Ca-Mg-Zn-Al compound CaMgZn₂Al [I-4m2, No. 119], neutral Mg self-interstitial (Mgᵢ), 25-atom cell, μ_i = μ_i(pure element) / r²SCAN / ΔE_f: 1.98 eV
Zr4C3Si [P63/mmc], neutral H interstitial, 64-atom cell, from the pure elements / PET-OMat-S (machine-learned potential) / ΔE_f: -0.12 eV
Ba5Sr2Au2 [P-3m1], neutral Sr interstitial, 36-atom cell, from the pure elements / r²SCAN (remark: doubtful: the cell, or its vacuum, may be too small for this result) / ΔE_f: 1.27 eV
Ba₃LaSn₂O₉ (barium lanthanum tin oxide) [P-3m1, No. 164], neutral Ba vacancy (V_Ba) (site 1 of 2), 30-atom cell, μ_i = μ_i(pure element) / optB88-vdW (remark: doubtful: it includes the strain energy of another functional's geometry) / ΔE_f: 9.86 eV